{"formula": "WZ ZnO(0001) between W-terminated WN(0001) plates with no voltage across them", "case": "8 cation planes thick, NiAs-type WN strained to fit the film, single domain", "xc": "r2SCAN+rVV10", "remark": "not checked against measurements", "second in-plane principal strain ε2 of the electrode lattice-matched to the film (tension positive) [%]": -1.1, "electrode ε1 (higher principal value, matched to film, tensile +) [%]": -1.1}
{"formula": "a shorted capacitor of polar (Pca21) Hf0.5Zr0.5O2 (001) between Nb(001) electrodes", "case": "8 cation planes thick, ordered alloy, bcc Nb strained to fit the film, abrupt single-domain model, polarization counted from cubic fluorite", "xc": "r2SCAN+rVV10", "remark": "not checked against measurements", "second in-plane principal strain ε2 of the electrode lattice-matched to the film (tension positive) [%]": -3.4, "electrode ε1 (higher principal value, matched to film, tensile +) [%]": 0.7}